First-principles data

Task: estimate the r2SCAN+rVV10 result for a film of ruthenium dioxide (100) on yttrium scandate (100) (remark: this method failed a lab check: work of separation).
Answer: work of separation 2.41 J m⁻²